bixbyite In2O3 [Ia-3], Cr on In's site, on the In site with 6 O neighbours at a mean 2.19 Å, net spin 2 μB at charge +1 and 3 μB at charge 0, in a metastable form at charge 0 by r2SCAN (remark: the host also self-traps holes; from an extrapolated curve; such barriers missed their lab check, and real ones can be far lower) → ΔE_b for hole capture, q = 0 (classical, from potential energy curves along the configuration coordinate) 0.05 eV, Marcus activation energy for hole capture by the defect in charge state 0 0.04 eV
beta-Si3N4 [P63/m], Cr on Si's site, charge -2, spin 2, about Cs symmetry, nucleus: Si with 4 N at 1.66 to 1.75 Å, 3.11 Å from the atom with the most spin, mean of 2 alike by r²SCAN on HSE06 geometries → integrated spin magnetization in the atom's Voronoi volume 0.018 electrons
H interstitial in an amorphous In-Zn mixed oxide (In:Zn = 1:5 by moles of metal), mean of the samples by DD-PBE0 (remark: a learned potential made the glass; not checked against measurements) → (+1/-1) transition level below the conduction band minimum (most stable site for each charge state, hydride only for charge -1) -0.60 eV
surface reaction CH3OH* → CH3* + OH* on the N termination of ε-phase TaN(10-11) by optB88-vdW//rev-vdW-DF2 (remark: not checked against measurements) → energy change of the surface reaction, each species adsorbed on its own -2.19 eV
C5H4Et adsorbed on Ir(211), A = 1.82 nm² by rev-vdW-DF2 (remark: not checked against measurements) → mean energy of formation per adsorbate from CH4(g) and H2(g) at 0.5 per nm² 4.06 eV, mean energy of formation per adsorbate from CH4(g) and H2(g) at 1.1 per nm² 4.09 eV, mean energy of formation per adsorbate from CH4(g) and H2(g) at 1.6 per nm² 4.21 eV, mean energy of formation per adsorbate from CH4(g) and H2(g) at 2.2 per nm² 4.30 eV, mean energy of formation per adsorbate from CH4(g) and H2(g) at 2.7 per nm² 4.81 eV, mean energy of formation per adsorbate from CH4(g) and H2(g) at 3.3 per nm² 5.22 eV
amorphous multicomponent oxide with In, Ga and Zn cations in a mole ratio of 3:1:1, Zn atom (bonded to 4 O at 1.95 to 2.09 Å), no defects, quench #4 by HSE06 on r²SCAN geometries (remark: such values missed their lab check; a learned potential made the glass) → QCC C_Q for Zn-67 20.4 MHz
alpha-GeSe, point defect Sb_Se by r²SCAN+rVV10 with HSE06 band edges (remark: a charge may not be stable; this method missed its lab check) → most positive stable charge 1 e
monoclinic ZrO2 [No. 14], point defect V_Zr, total spin moment of 0 μB in the -2 charge state and 1 μB in the -3 charge state, with a metastable structure in the -2 charge state by HSE06 (remark: one charge is never the lowest (negative U); one vibration describes it poorly; the host also self-traps holes; such barriers missed their lab check, and real ones can be far lower) → ΔE_b for hole capture, q = -3 (classical, from potential energy curves along the configuration coordinate) 0.14 eV
YAG (Y3Al5O12) [Ia-3d], B on O's site by r²SCAN with HSE06 band edges (remark: the host's gap may be too narrow) → (0/−1) CTL above the VBM 4.61 eV, (0/−1) CTL below the CBM 1.65 eV, (−1/−2) CTL above the VBM 5.57 eV, (−1/−2) CTL below the CBM 0.68 eV
a-WO3 surface (4.1 OH nm⁻²) representing the native oxide of tungsten, reaction O-H* + Ru(tmm)(CO)3 → O-Ru(CO)3(tmm·H)* (Ru(tmm)(CO)3 = tricarbonyl(trimethylenemethane)ruthenium) at a full inhibitor layer of (dimethylamino)trimethylsilane (bound by SiMe3(NMe2) + H* → SiC3H9* + C2H7N; 2.7 per nm²), 10 Pa gas pressure, 1.46 nm² cell by transition-state theory on rev-vdW-DF2//r²SCAN+rVV10 (remark: not checked against measurements; a higher saddle may lie on the way; one patch of a glass that a learned potential made; the product can fall back, so it assumes a further step that takes 1 s; with estimated vibrations) → base-10 logarithm of the per-site net rate in s⁻¹ at 150 °C, assuming no competing reactions -44.9, base-10 logarithm of the per-site net rate in s⁻¹ at 250 °C, assuming no competing reactions -39.0, base-10 logarithm of the per-site net rate in s⁻¹ at 350 °C, assuming no competing reactions -35.0
short-circuited capacitor of tetragonal P4mm BaTiO3(001) with Co-terminated CoAl(001) electrodes, 16 cation planes thick, ending in TiO2 below and BaO above, CsCl-type CoAl strained to fit the film, abrupt single-domain model, polarized toward the top interface by PBEsol with a finer k-mesh on r²SCAN+rVV10 geometries (remark: the same calculation in HSE06 missed its lab check; carriers spilled into the film in r2SCAN+rVV10, so barriers and fields reflect a pinned band edge, not the interface) → Schottky barrier for electrons Φ_Bn (P away from the contact) 0.38 eV, electron Schottky barrier height with polarization pointing toward the interface -0.14 eV, depth of the valence-band maximum below the electrode Fermi level (P away from the interface) 1.43 eV, hole injection barrier at the electrode to which the polarization points 1.94 eV
Mo [Im-3m], solute Sn on the (110) surface, unreconstructed, with the step along [1-11], on the vicinal (5 4 -1) surface with terraces 11.5 Å wide, one Sn per 8.1 Å of step by r²SCAN+rVV10 on rescaled PBEsol geometries (remark: not checked against measurements) → step-edge binding energy E_b (most favourable terrace site to most favourable step site, positive for attraction to the step) 0.25 eV, step energy change Δβ per unit length (Sn moved from terrace to step) -30 meV/Å, log10 of the step-to-terrace site occupancy ratio (most stable site of each, dilute Boltzmann estimate at 25 °C) 4.2, log10 of the step-to-terrace site occupancy ratio (most stable site of each, dilute Boltzmann estimate at 200 °C) 2.6, log10 of the step-to-terrace site occupancy ratio (most stable site of each, dilute Boltzmann estimate at 400 °C) 1.9
loss of a single I ligand (Al(acac)I2* → Al(acac)I* + I*) on RhAl(110) with mixed Al/Rh termination, acac: acetylacetonate by r²SCAN+rVV10//rev-vdW-DF2 (remark: the same calculation in rev-vdW-DF2 missed its lab check; an adsorbate has partly split; the barrier may be too low, as DFT didn't follow the whole path) → barrier height from the adsorbed reactant to the transition state 0.20 eV
reaction intermediate of In(CH3)3 + AlH(CH3)2 → InH(CH3)2 + Al(CH3)3 (ligand exchange, gas phase), singlet state, after bond formation but before bond cleavage by ωB97M-V//ωB97X-D3(BJ) (remark: not checked against measurements) → ΔH_298 with respect to the isolated reactants -100.5 kJ/mol
PCl3 adsorbed on amorphous HfO2 with 6.7 OH per nm², coverage 0.84 per nm², intact by r²SCAN+rVV10 (remark: one small patch, and a learned potential made the glass) → shortest interfacial Cl-Hf bond, adsorbate Cl to substrate Hf 3.22 Å, largest Δr(P–Cl) upon adsorption 0.063 Å
aqueous etch step in which H2O cleaves the Si-Si bond of SiH2(OH)-Si(SiH3)2GeH3 (cluster model of SiGe), direct mechanism in pure water, no adduct, 3 extra explicit H2O by ωB97M-V/SMD//B3LYP-D4 (remark: this method missed its lab check) → electronic part (gas phase) of the Gibbs activation barrier at 25 °C 46.5 kJ/mol, continuum solvation contribution to the Gibbs energy of activation at 25 °C -21.0 kJ/mol, zero-point component ΔE_ZPE of the Gibbs activation energy at 25 °C 5.5 kJ/mol, thermal contribution to the activation enthalpy (excluding zero-point energy) at 25 °C -2.5 kJ/mol, entropic contribution (−TΔS‡) to the Gibbs free energy of activation at 25 °C 48.6 kJ/mol